compound, system, method, remark, isotropic ¹⁷O hyperfine coupling [MHz], principal ¹⁷O hyperfine value (smallest in size) [MHz], principal ¹⁷O hyperfine value (middle in size) [MHz], principal ¹⁷O hyperfine value (largest in size) [MHz]
amorphous InGaZnO₄ quenched at 3 K/ps, "O atom (neighbours Ga at 1.83 Å (which has 4 O), Zn at 1.94 Å (4 O), In at 2.14 Å (5 O); H at 2.25 Å; 2.25 Å from the defect) at interstitial H (charge 0; as H on metal; nearest metals Zn at 1.7 Å, Ga at 2.1 Å, Zn at 2.8 Å, Ga at 3.2 Å and In at 3.4 Å)", LAK on r2SCAN geometries, a learned potential made the glass; this form is never the stable one in HSE06, -82.0, -59.0, -60.0, -128